Simulation summary

CaGa<sub>2</sub>MgPd<sub>2</sub> (space group #164); DFT (PBEsol); near-Fermi-level density of states (DOS, window half-width ≈ 0.2 eV): 0.402 states/eV per atom; direction-averaged Drude plasma frequency: 5.959 eV; unscreened plasma energy in the basal plane: 6.626 eV; intraband plasma energy for polarisation parallel to the c axis: 4.327 eV; direction-averaged ρλ: 11.68 10⁻¹⁶ Ω m²; basal-plane resistivity scaling figure of merit (ρ<sub>0λ</sub>): 9.723 10⁻¹⁶ Ω m²
HIOSr (space group #186), (0001) biaxial strain, ε = -3%; MACE-MPA-0 (machine-learned potential); volume: 22.5 Å³ per atom
CN<sub>3</sub>TaW<sub>3</sub> (space group #156); HSE06 hybrid DFT; computed band gap: 0.00 eV
HfO2 (space group P42/nmc); DFT (PBEsol); single-crystal elastic constant C33: 341.5 GPa; single-crystal elastic constant C44: 30.23 GPa; Poisson's ratio (Voigt–Reuss–Hill average): 0.333; vs experimental value: HfO2 (phase not stated): Poisson's ratio = 0.25 (bulk value)
LaO<sub>2</sub> (space group #225); TASK; near-Fermi-level density of states (DOS, window half-width ≈ 0.2 eV): 1.901 states/eV per atom; avg. Fermi velocity v<sub>F</sub>: 1.626 10⁵ m/s
ZrAgCu4 (space group F-43m); HSE06 hybrid DFT; near-Fermi-level density of states (DOS, window half-width ≈ 0.2 eV): 0.415 states/eV per atom
Ga<sub>2</sub>InSe<sub>2</sub>Te (space group #156); HSE06+D3(BJ); volume: 26.8 Å³ per atom
LaMg<sub>4</sub>Y (space group #216); HSE03; volume: 27.3 Å³ per atom
AuBa<sub>2</sub>CaSr (space group #123); r2SCAN meta-GGA; near-Fermi-level density of states (DOS, window half-width ≈ 0.2 eV): 0.847 states/eV per atom; direction-averaged Drude plasma frequency: 2.401 eV; unscreened plasma energy in the basal plane: 2.446 eV; intraband plasma energy for polarisation parallel to the c axis: 2.306 eV; direction-averaged ρλ: 35.91 10⁻¹⁶ Ω m²; basal-plane resistivity scaling figure of merit (ρ<sub>0λ</sub>): 35.60 10⁻¹⁶ Ω m²
K2PbSnCl6 (space group R3); DFT-LDA; volume: 29.6 Å³ per atom
Ag<sub>2</sub>SeTe<sub>2</sub>Ti (space group #36); PET-OMat-S (machine-learned potential); lowest ω<sub>opt</sub>(Γ) (< 0 if imaginary): 19.20 1/cm
AgCsH<sub>3</sub> (space group #139); PET-OMat-S (machine-learned potential); compression modulus: 10 GPa